First-principles data

In experiments on InS (Pnnm), the band gap is 2.07 eV (β, orthorhombic, indirect). Calculations on orthorhombic InS with DFT (PBEsol) yield a calculated band gap of 0.8 eV.

With HSE06@PBE, we obtain for a 2D form of Sn3Ge5S3Se5 (Pm, #6) (2 layers) (remark: doubtful) an ionization energy of 4.9 eV.

With PBE+D3(BJ), we obtain for a neutral Se-on-Au antisite defect (4-fold site) in β-AuSe (36-atom cell) a density of states within about 0.4 eV of the Fermi level of 0.227 states/eV per atom.

With DFT-LDA, we obtain for a neutral P-on-As antisite defect (site 2 of 2) in In6P3As2Sb (P1, #1) (24-atom cell, from the pure elements) (remark: doubtful: it includes the strain energy of another functional's geometry) a formation energy of 0.1 eV.

Calculations on a sheet of Cd2I3Cl with DFT (PBE) yield an electron affinity of 4.2 eV.

Calculations on the (0001) face of W-Mo compound WMo2 (P-3m1, #164) (8.2 Å film) with r2SCAN+rVV10 (remark: doubtful: it includes the strain energy of another functional's geometry) yield a surface energy of 3.7 J/m².

With rev-vdW-DF2, we obtain for a Ga dopant on a Pt site in tin platinum sulfide (SnPtS4) (P3m1, #156) (1 in 4) a lattice constant a of 3.629 Å, a lattice constant c of 10.89 Å, a mean distance from the doped site to its 6 nearest neighbours of 2.492 Å and a change in volume per atom of -1.901 %.

Calculations on a neutral Hf monovacancy in hexagonal Laves phase HfAl2 (36-atom cell, Al-rich) with AM05 (remark: doubtful: it includes the strain energy of another functional's geometry) yield a formation energy of 1.9 eV.

Calculations on sodium tantalum niobium oxide (Na2TaNbO6) (R3, #146) with DFT (PBEsol) (remark: doubtful: the cell and its end members may not have kept one structure) yield an energy of mixing from NaNbO3 and NaTaO3 in the R3c structure of 2.133 meV/atom.

With DFT (PBEsol), we obtain for the (0001) face of ilmenite NiTiO3 (R-3, #148) (13.6 Å film) a mean distance to the nearest neighbour of 1.884 Å, a distance between the film's outermost nuclei of 11.45 Å and a shortest distance between two atoms of 1.790 Å.

Calculations on the (100) surface of RuNi7Si4 (C2/m) (10.1 Å film) with DFT (PBEsol) yield a density of states within about 0.2 eV of the Fermi level of 0.614 states/eV per atom.

Calculations on a (100)-oriented film of tungsten molybdenum silicide (WMoSi4) (about 8 Å thick ({001} on the underlying tetragonal axes), with Ge for the outermost Si) with optB86b-vdW yield a work function of 4.6 eV.

With DFT (PBEsol), we obtain for a neutral H monovacancy in KH2PO3S (Cm, #8) (32-atom cell, from the pure elements) a formation energy of 2.4 eV.

Calculations on a neutral Ti-on-Al antisite defect (site 1 of 8) in Ti-Mo-Al compound Ti3MoAl8 (Imm2, #44) (24-atom cell) with r2SCAN meta-GGA yield a density of states within about 0.4 eV of the Fermi level of 0.532 states/eV per atom.

Calculations on InGa2Al2As5 (R3m) with r2SCAN meta-GGA yield a calculated widest gap near the Fermi level of 0.848 eV and a calculated gap between filled and empty levels of 0.848 eV.

Calculations on the (100) face of hafnium nickel silicide (HfNiSi2) (Pmn2_1, #31) (3.8 Å film) with WC (remark: doubtful: it includes the strain energy of another functional's geometry) yield a surface energy of 1.8 J/m².

With DFT-LDA, we obtain for a 2D form of NbOI2 (C2, #5) (2 layers) (remark: doubtful) an ionization energy of 5.1 eV.

Calculations on the (110) face of hafnium nickel silicide (Hf2Ni3Si4) (Cmce, #64) (4.8 Å film) with r2SCAN meta-GGA yield a density of states within about 0.2 eV of the Fermi level of 0.472 states/eV per atom.

Calculations on Si4Ge3C (P-43m) with DFT (PBEsol) yield a volume of 18 Å³ per atom.

With PBE+D3(BJ), we obtain for a 2D form of BiSbTe3 (P2_1/m, #11) (2 layers) an ionization energy of 4.8 eV.

Experimentally, SnO2 (P42/mnm) has an electron affinity of 4.3 eV. Calculations on the (001) face of rutile SnO2 (4.8 Å film) with DFT (PBEsol) yield an electron affinity of 5.8 eV.

In experiments on Ga0.8In0.2As (alloy, F-43m), the band gap is 1.13 eV (film, 300 K, direct, epitaxial single crystal on (100) GaAs, n = 1e17 to 1e18 cm-3, electroreflectance). Calculations on the (100) face of indium gallium arsenide (InGa4As5) (Imm2, #44) (6.2 Å film) with HSEsol yield a calculated band gap of 0.9 eV.

With DFT (PBE), we obtain for the (10-10) face of δ-AuSn (15.3 Å film) a work function of 4.1 eV.

Calculations on a (110)-oriented film of scandium vanadium silicide (ScVSi4) (about 8 Å thick (on the ordered crystal's own axes), with Y for the outermost Sc) with DFT (PBEsol) yield a calculated band gap of 0.0 eV.